Simulation summary

Crystal; Case; Theory; Remark; Result
the aqueous cleavage of the Hf-O bond of Hf(OH)3-OAl(OH)2(H2O) (a cluster model of doped or mixed HfO2) by H3PO4; 3 further explicit waters, etchant at 1 mol/L, a path on which the metal first binds the new group; r2SCAN-D4/SMD//B3LYP-D4; "this method missed its lab check; includes the metal's uptake of water; the metal may hold too few waters; forms with a further bridge, which can be much lower, were left out"; "reactant-complex free energy at 25 °C, referenced to the free reactants -44.8 kJ/mol; relative Gibbs energy of intermediate 1 (bond intact, new group other than H2O on the metal center, 25 °C, separated reactants = 0) -76.3 kJ/mol; Gibbs energy ΔG of transition state 2 (transfer of hydrogen) relative to the infinitely separated reactants at 25 °C -53.8 kJ/mol; G(INT2) − G(separated reactants) at 25 °C (bond intact, new non-aqua ligand on the metal) -121.2 kJ/mol; Gibbs free energy change from the isolated reactants to transition state 3 (hafnium–oxygen bond scission) at 25 °C -67.9 kJ/mol; Gibbs free energy change from the separated reactants to the product complex at 25 °C -74.3 kJ/mol"
W(110) (clean surface); "reaction Ta(NtBu)(NMe2)3 → Ta(NtBu)(NMe2)2* + NMe2* (Ta(NtBu)(NMe2)3 = (tert-butylimido)tris(dimethylamido)tantalum) at a full inhibitor layer of (dimethylamino)trimethylsilane (bound by SiMe3(NMe2) → SiC5H14N* + ½ H2; 2.0 per nm²), lateral cell area 1.48 nm², under 10 Pa of gas"; transition-state theory on optB88-vdW//r2SCAN+rVV10; "not checked against measurements; the inhibitors move aside, over an unknown barrier; with estimated vibrations"; log10 of the rate constant from the adsorbed state in s⁻¹ at 250 °C -16.4
wurtzite-type AlN with indium on 8.33% of the cation sites, filling adjoining basal planes sequentially; lowest unconstrained ferroelectric switching pathway identified for 48 f.u., Al44In4N48 supercell, zero external stress; DFT-PBEsol; not checked against measurements; polarisation switching barrier 93.5 meV per formula unit
gaseous GaEt3; name: triethylgallium (TEGa); r2SCAN-D4//ωB97X-D3(BJ); this method's mean absolute error is over its lab check's limit; IP_vert 8.36 eV
rock salt-type GaN:Sc (25% of cations); σ = 0, single SQS configuration, Ga36Sc12N48; HSE06 on r2SCAN+rVV10 geometries; the same calculation in r2SCAN+rVV10 missed its lab check; energy referenced to the wurtzite polymorph 536.8 meV per formula unit
amorphous MoO3 with 4.1 OH per nm² (a model of molybdenum's native oxide), carrying the product of Mo(CO)6 → Mo(CO)5* + CO; reaction Mo(CO)5* + H2 → Mo(CO)4(H2)* + CO, 1.46 nm² cell, gas at 10 Pa; transition-state theory on r2SCAN+rVV10; "not checked against measurements; from a constrained structure, not a true saddle; its electronic state is in doubt; one patch of a glass that a learned potential made; the precursor's own reaction is doubtful; with estimated vibrations"; "common logarithm of the net per-site reaction rate in s⁻¹ at 150 °C, competition from other reactions ignored -12.6; common logarithm of the net per-site reaction rate in s⁻¹ at 250 °C, competition from other reactions ignored -9.4; common logarithm of the net per-site reaction rate in s⁻¹ at 350 °C, competition from other reactions ignored -7.3; common logarithm of the net per-site reaction rate in s⁻¹ at 450 °C, competition from other reactions ignored -5.7"
gas-phase reaction ZrI4 → ZrI3 + I; -; CCSD(T)//PBE0-D3(BJ); not checked against measurements; ΔH_diss(298 K) of the bond 330.3 kJ/mol
amorphous HfO2 surface with an OH density of 6.7 nm⁻²; reaction O-H* + Ru(C6H6)(chd) → O-Ru(chd)(C6H6·H)* (Ru(C6H6)(chd) = (benzene)(1,3-cyclohexadiene)ruthenium), lateral cell area 1.19 nm², under 10 Pa of gas; transition-state theory on ωB97M-V//r2SCAN+rVV10; "r2SCAN+rVV10 missed its lab check on sticking probabilities; a lower path may exist; one patch of a glass that a learned potential made; with estimated vibrations"; log10 of the rate constant from the adsorbed state in s⁻¹ at 250 °C -12.0
CHCCCH2CHC/Ir(111); -; optB88-vdW//rev-vdW-DF2; the same calculation in rev-vdW-DF2 missed its lab check; formation energy relative to CH4(g) and H2(g) 5.90 eV
amorphous Ta2O5 surface with an OH density of 4.7 nm⁻²; reaction O-H* + Ru(EtCp)(dmpd) → O-Ru(dmpd)* + EtCpH (Ru(EtCp)(dmpd) = (2,4-dimethylpentadienyl)(ethylcyclopentadienyl)ruthenium), lateral cell area 1.27 nm², under 10 Pa of gas; transition-state theory on rev-vdW-DF2//r2SCAN+rVV10; "this method missed its lab check on sticking probabilities; one patch of a glass that a learned potential made; the product can fall back, so it assumes a further step that takes 1 s; the saddle may be that of another motion; the slab has a lower form; with estimated vibrations"; "common logarithm of the net per-site reaction rate in s⁻¹ at 150 °C, competition from other reactions ignored -6.9; common logarithm of the net per-site reaction rate in s⁻¹ at 250 °C, competition from other reactions ignored -8.3; common logarithm of the net per-site reaction rate in s⁻¹ at 350 °C, competition from other reactions ignored -9.1; common logarithm of the net per-site reaction rate in s⁻¹ at 450 °C, competition from other reactions ignored -9.3"
oxygen vacancy in amorphous In–Ga–Zn–O (In:Ga:Zn = 2:1:3); sample mean; HISS; "a learned potential made the glass; not checked against measurements"; percolation threshold energy for long-range hopping above the most stable site, charge state +2 1.58 eV
isolated Li⁰–In⁰ atom pair; putative electronic ground state; scalar-relativistic r2SCAN; -; "E(HOMO) at a distance of 0.35 Å -5.69 eV; E(HOMO) at a distance of 0.4 Å -5.78 eV; E(HOMO) at a distance of 0.45 Å -5.86 eV; E(HOMO) at a distance of 0.5 Å -5.91 eV; E(HOMO) at a distance of 0.6 Å -5.80 eV; E(HOMO) at a distance of 0.7 Å -5.43 eV"
O2* → 2 O* on Rh(111); -; harmonic transition-state theory on rev-vdW-DF2; this method missed its lab check on barriers; "log10 kf(200 °C) in s⁻¹ 12.3; log10 kf(300 °C) in s⁻¹ 12.4; log10 kf(400 °C) in s⁻¹ 12.5; log10(k_rev/s⁻¹) at 300 °C, per site at unit coverages -11.0; reactive sticking coefficient at 300 °C (log10) 0.0"
NCO⁺ formation by elimination of neutral MgCl from gas-phase MgCl(NCO)⁺; -; ωB97M-V//ωB97X-D3(BJ); not checked against measurements; dissociation energy D_0 5.89 eV
aqueous conversion of [MnF(OH)(H2O)4] (octahedral, sextet) to [MnF(OH)(H2O)3] (trigonal bipyramidal, sextet); atom balance closed with H2O(liq); LC-ωPBE-D3(BJ)/SMD//B3LYP-D4 with no outer waters; not checked against measurements; Gibbs energy change under standard-state conditions at 25 °C -11.5 kJ/mol
gaseous VF⁻; quartet, anion of: vanadium monofluoride; ωB97X-D3(BJ); -; "V Hirshfeld charge -0.62 e; F Hirshfeld charge -0.38 e; integrated spin density on the V atom (Hirshfeld partitioning) 2.97; integrated spin density on the F atom (Hirshfeld partitioning) 0.03"